| Formula | Symmetry | Method | Result | measured |
|---|---|---|---|---|
| Al$_{2}$SiO$_{2}$N$_{2}$ | P2/m | DFT (r2SCAN) | density 2.97 g/cm³; energy above competing phases 104 meV/atom; cohesive energy 6.08 eV/atom | Al2SiO2N2 (β, P63/m): density = 3.045 g/cm³ (calculated from lattice parameters) |
| LiNi3H5 | Cmcm | DFT (r2SCAN) | density 5.39 g/cm³; energy above competing phases 30 meV/atom; cohesive energy 3.16 eV/atom; states at Fermi level 0.24 per eV per atom | - |